CH3OH(ads) → CH2OH(ads) + H(ads) on Al-terminated γ-TiAl(110) by harmonic transition-state theory on r2SCAN+rVV10//rev-vdW-DF2 (remark: the same calculation in rev-vdW-DF2 missed its lab check on barriers; the slab's lower magnetic state isn't used) => log10(k1/s⁻¹), forward step, T = 200 °C -4.5, log10(k1/s⁻¹), forward step, T = 300 °C -1.7, log10(k1/s⁻¹), forward step, T = 400 °C 0.3, base-10 logarithm of the per-site reverse rate constant in s⁻¹ at 300 °C and unit coverages -1.3, log10 of the fraction of gas-phase collisions with the surface that lead to reaction at 300 °C -11.0
a 5-atom W cluster on bare tetragonal W2N(001), of the β-Mo2N type, lowest heaped or upright form by DFT-PBEsol (remark: the surface is metastable, as it has a lower form) => minimum W-W interatomic distance in the cluster 2.46 Å, shortest adsorbate–N(surface) distance 2.05 Å, cluster charge by Bader (QTAIM) partitioning 0.60 e, Hirshfeld-partitioned net spin moment on the supported cluster 0.0 Bohr magnetons, cluster adhesion energy referenced to the unrelaxed gas-phase cluster in its supported shape (positive means bound) 15.78 eV
octafluorocyclobutane adsorbed on bare NiSi(010), in the setting Pnma, whose b is the shortest axis, adsorbed without dissociation, 0.89/nm² by r2SCAN+rVV10 (remark: the thin slab distorts; the surface is metastable, as it has a lower form; at best metastable, as a reacted form is lower in r2SCAN+rVV10) => slab deformation energy 0.00 eV, adsorbate preparation energy 0.01 eV, interaction energy of adsorbate and substrate frozen in their adsorbed geometries -0.39 eV, nonlocal dispersion component of E_ads -0.31 eV
gaseous Ph, name: phenyl radical by binary-encounter-Bethe (BEB) theory on Hartree-Fock orbitals with an ωB97M-V threshold (remark: not checked against measurements) => ionization rate constant Kiz for Maxwellian electrons at Te = 2 eV 4.1e-16 m³/s, ionization rate constant Kiz for Maxwellian electrons at Te = 3 eV 2.9e-15 m³/s, ionization rate constant Kiz for Maxwellian electrons at Te = 5 eV 1.7e-14 m³/s, ionization rate constant Kiz for Maxwellian electrons at Te = 10 eV 8.5e-14 m³/s
nitrogen dangling bond (two silicon neighbors) with added hydrogen close to the interface between Si2N2O and (001) silicon, d_int = 0.4 Å (in a-Si2N2O, from interface #1) by DFT-HSE06 (remark: one site in one model; shallow levels aren't counted; a lower structure may be missing) => stable defect charge state q from VBM to CBM of Si 0.00 e
transition state of the gas-phase reaction Ru(EtCp)(dmpd) + Si(OH)(NH2)3 → Ru(OSi(NH2)3)(EtCp) + Hdmpd, singlet path; second reactant: a molecular model of a silanol on nitride; surface modeled: silicon nitride; Hdmpd: 2,4-dimethyl-1,3-pentadiene, dmpd: 2,4-dimethylpentadienyl by ωB97X-D3(BJ) => imaginary frequency magnitude 1399 cm⁻¹, Hirshfeld group charge Q of the atoms originating from the first reactant 0.13 e
Ru(0001) (clean surface), full inhibitor layer of FC6H4NH2 (bound by FC6H4NH2 → C6H5NF* + ½ H2), surface cell area 1.57 nm², 2.5 molecules nm⁻² by r2SCAN+rVV10 => widest pinhole diameter upon removal of the most weakly adsorbed molecule 4.0 Å, fraction of surface area covered by the molecules' vdW spheres 0.88, maximum pinhole diameter 2.0 Å, mean height of the topmost atoms of the molecules above the surface 3.8 Å
vacant O site near the boundary between non-crystalline Al2O3 and non-crystalline InGaZnO4, site with 1 Al, 1 Ga and 1 Zn neighbors in amorphous InGaZnO4, 0.2 Å away from interface 1 by DFT-HSE06 (remark: one site in one model; a lower structure may be missing; this method missed its lab check) => effective Hubbard correlation energy U of the defect at charge +1 -1.18 eV
amorphous multicomponent oxide with In, Ga and Zn cations in a mole ratio of 3:1:1, O atom (bonded to 3 In; 1.69 Å from the defect) at interstitial H (charge +1; as a hydroxyl; nearest metals In at 2.6 Å, In at 2.6 Å, In at 2.8 Å, In at 2.9 Å and In at 3.1 Å) by HSE06 on r2SCAN geometries (remark: such values missed their lab check; a learned potential made the glass) => electric quadrupole coupling constant C_Q of the O-17 nucleus 4.23 MHz
GaMe3 adsorbed on bare Ge(100), with buckled dimers (p(2×2)), coverage 0.78 per nm², reacted: split into GaC2H6 (on Ge) and CH3 (on Ge), 1 Ga-C bond opened by RPBE-D3//r2SCAN+rVV10 (remark: the same calculation in r2SCAN+rVV10 missed its lab check; other products may be lower) => reactive adsorption energy from the gas (negative if exothermic) -1.65 eV
initially bare bixbyite In2O3(111), after adsorbing 10.1 HF per nm², 1.78 nm² cell by r2SCAN+rVV10 (remark: a rebuilt layer, which a real surface needn't reach) => energy of the highest occupied electronic state in the slab's upper half, with the vacuum level at zero -7.61 eV, E_CBM − E_vac for the slab's top half -4.09 eV
amorphous InGaZnO4 (cooled at 270 K/ps), O atom (bonded to 1 In and 3 Ga at 1.88 to 2.46 Å), defect-free, quenched sample 4 by HSE06 on r2SCAN geometries (remark: such values missed their lab check; a learned potential made the glass) => electric quadrupole coupling constant C_Q of the O-17 nucleus 3.75 MHz
Al/Mo(100) (single adatom) by transition-state theory on RPBE with PBEsol's prefactor (remark: the same calculation in r2SCAN+rVV10 missed its lab check on barriers) => jump rate per path along the easiest diffusion direction at 25 °C 1.4e-08 s⁻¹, jump rate per path along the easiest diffusion direction at 100 °C 0.00019 s⁻¹, jump rate per path along the easiest diffusion direction at 250 °C 11 s⁻¹, jump rate per path along the easiest diffusion direction at 400 °C 4500 s⁻¹
sixth intermediate in the aqueous cleavage of the Si-N bond of Si(NH2)2(OH)-NHSiH3 (a cluster model of silicon nitride) by water (helped by acetic acid), 3 further explicit waters, etchant at 1 mol/L, associative path; at this point: adduct by ωB97M-V/SMD//B3LYP-D4 => Wiberg bond order (WBO) of the silicon–nitrogen bond to the leaving group 0.43, net atomic charge of the silicon centre from intrinsic atomic orbitals 1.76 e, IAO charge on the leaving N -0.93 e
atomic chlorine on an amorphous Ta2O5 surface with 4.7 OH groups per nm², at an adsorbate coverage of 0.79 per square nanometre by rev-vdW-DF2//r2SCAN+rVV10 (remark: not checked against measurements; one small patch, and a learned potential made the glass; the surface is metastable, as it has a lower form) => adsorption energy, negative when adsorption is favourable -0.98 eV, adsorption energy E_ads, with ½ E(Cl2) as the adsorbate reference 0.43 eV
the gas-phase dissociation BMeEt⁻ → BEt + CH3⁻ by ωB97M-V//ωB97X-D3(BJ) (remark: not checked against measurements) => E_diss at 0 K 3.29 eV
P_Al at the Σ5 (310)[001] STGB of CsCl-type IrAl, areal solute density 1/0.85 nm⁻² by RPBE (remark: not checked against measurements) => Δ(2γ_int) per solute atom in the Rice-Wang model, solute at its most stable site on either fracture surface (negative = embrittling) -1.37 eV
a Si dangling bond (backed by three O) near the interface of SiO2 on Si0.75Ge0.25(110) strained to Si, 4.3 Å into the amorphous SiO2 from interface 2, total charge +1, reaction: Si-H + H on an anion → bare Si + H2 by DFT-r2SCAN (remark: one path at one site in one model; the same calculation in HSE06 missed its lab check) => ETS − EIS 0.83 eV, backward barrier 0.14 eV, reaction energy (negative = exothermic) 0.69 eV
gas-phase dissociative ionization e⁻ + ZnCl(OtBu) → ZnCl + OtBu⁺ (rearranged) + 2 e⁻ by PBE0-D3(BJ)//ωB97X-D3(BJ) (remark: not checked against measurements) => thermochemical onset at 0 K 9.35 eV
BaRu3Sn6 [#63], r2SCAN cell and atomic positions, with b > a > c by r2SCAN+SOC + Boltzmann transport with a constant mean free path (remark: the same calculation in r2SCAN missed its lab check; so anisotropic that a polycrystal's value can lie far from the mean) => initial slope dρ_H/dB of the ordinary Hall resistivity for B ∥ a at 295 K (negative if electron-like) -5.98 ×10⁻¹⁰ m³/C, low-field ordinary Hall constant at 295 K for a field applied along the b direction (positive if hole-like) 6.26 ×10⁻¹⁰ m³/C, low-field ordinary Hall coefficient RH at 295 K for B ∥ c 18.4 ×10⁻¹⁰ m³/C, orientationally averaged weak-field ordinary Hall coefficient at 295 K 6.24 ×10⁻¹⁰ m³/C
wurtzite AlN with Ca on 8.33% of the cation sites and Zr on 8.33% of the cation sites, (0001) film at -1% biaxial strain, one quasi-random Al40Ca4Zr4N48 cell by r2SCAN+rVV10 (remark: not checked against measurements) => c-axis longitudinal speed of sound under open-circuit conditions 9.71 km s⁻¹
Cl-terminated Si(100)-(2×1) (one Cl per dimer atom), surface Si atom (bonded to 2 Si, and to N of the adsorbate; 3.4 Å below the adsorbate-free surface's top heavy atom) beside reacted NF3 (split into N (on Si) and 3 × F (on Si)), surface concentration Γ = 0.85 nm⁻² by PBEsol ΔSCF on r2SCAN+rVV10 geometries (remark: other products may be lower) => BE(Si 2p3/2) relative to E_vac of the surface prior to adsorption (single-line experimental calibration) 105.45 eV, XPS chemical shift of Si 2p3/2 from the substrate component 0.44 eV
β-Ga2O3 [C2/m], In on Ga's site, on the 4i site with 6 O neighbours at a mean 2.00 Å, with the pure elements as reservoirs by r2SCAN with HSE06 band edges (remark: not checked against measurements) => midgap formation energy 0.90 eV, thermodynamically stable charge state at EF = E_VBM + Eg/2 0.00 e
Ag2ScAl [#225] by PBEsol + Boltzmann transport (remark: the same calculation in r2SCAN missed its lab check) => ρph(295 K) 17.8 μΩ-cm, ρph(373 K) 22.7 μΩ-cm, ρph(673 K) 41.3 μΩ-cm